DFT results

- tetragonal BaC2 (I4/mmm): derived from diffusion Monte Carlo on cohesion (with LDA's fixed nodes) and from the RPA on formation and cohesion (on r2SCAN's orbitals) RPA underestimate of E$_{coh}$ 0.32 eV atom⁻¹
- CaTe (P63/mmc): derived from diffusion Monte Carlo on cohesion (with LDA's fixed nodes) and from the RPA on formation and cohesion (on r2SCAN's orbitals) RPA underestimate of E$_{coh}$ 0.31 eV atom⁻¹
- sulfuryl fluoride (SO$_2$F$_2$) (Fmm2): derived from diffusion Monte Carlo on cohesion (with LDA's fixed nodes) and from the RPA on formation and cohesion (on r2SCAN's orbitals) RPA underestimate of E$_{coh}$ 0.29 eV atom⁻¹
- Sr$_8$ON$_4$ (F$\bar{4}$3m): derived from diffusion Monte Carlo on cohesion (with LDA's fixed nodes) and from the RPA on formation and cohesion (on r2SCAN's orbitals) RPA underestimate of E$_{coh}$ 0.07 eV atom⁻¹
- SiB$_2$CS$_2$ (P3m1): derived from diffusion Monte Carlo on cohesion (with LDA's fixed nodes) and from the RPA on formation and cohesion (on r2SCAN's orbitals) RPA underestimate of E$_{coh}$ 0.34 eV atom⁻¹
- r-boron monosulfide: derived from diffusion Monte Carlo on cohesion (with LDA's fixed nodes) and from the RPA on formation and cohesion (on r2SCAN's orbitals) RPA underestimate of E$_{coh}$ 0.23 eV atom⁻¹
- CaI2 (Pbcn): derived from diffusion Monte Carlo on cohesion (with LDA's fixed nodes) and from the RPA on formation and cohesion (on r2SCAN's orbitals) RPA underestimate of E$_{coh}$ 0.26 eV atom⁻¹
- phosphonium bromide (PH$_4$Br) (P4/nmm): derived from diffusion Monte Carlo on cohesion (with LDA's fixed nodes) and from the RPA on formation and cohesion (on r2SCAN's orbitals) RPA underestimate of E$_{coh}$ 0.09 eV atom⁻¹
- SiB5C (Cm): derived from diffusion Monte Carlo on cohesion (with LDA's fixed nodes) and from the RPA on formation and cohesion (on r2SCAN's orbitals) RPA underestimate of E$_{coh}$ 0.37 eV atom⁻¹
- SiAs$_4$Te$_7$ (P$\bar{3}$m1): derived from diffusion Monte Carlo on cohesion (with LDA's fixed nodes) and from the RPA on formation and cohesion (on r2SCAN's orbitals) RPA underestimate of E$_{coh}$ 0.19 eV atom⁻¹
- Be3Al2C3 (R-3m): derived from diffusion Monte Carlo on cohesion (with LDA's fixed nodes) and from the RPA on formation and cohesion (on r2SCAN's orbitals) RPA underestimate of E$_{coh}$ 0.27 eV atom⁻¹
- B$_6$Sb (R$\bar{3}$m): derived from diffusion Monte Carlo on cohesion (with LDA's fixed nodes) and from the RPA on formation and cohesion (on r2SCAN's orbitals) RPA underestimate of E$_{coh}$ 0.36 eV atom⁻¹
- rhombohedral calcium hexafluorosilicate (R-3): derived from diffusion Monte Carlo on cohesion (with LDA's fixed nodes) and from the RPA on formation and cohesion (on r2SCAN's orbitals) RPA underestimate of E$_{coh}$ 0.28 eV atom⁻¹
- MgB$_2$C$_3$ (C2/c): derived from diffusion Monte Carlo on cohesion (with LDA's fixed nodes) and from the RPA on formation and cohesion (on r2SCAN's orbitals) RPA underestimate of E$_{coh}$ 0.39 eV atom⁻¹
- B$_4$N$_4$Se$_3$ (P2): derived from diffusion Monte Carlo on cohesion (with LDA's fixed nodes) and from the RPA on formation and cohesion (on r2SCAN's orbitals) RPA underestimate of E$_{coh}$ 0.30 eV atom⁻¹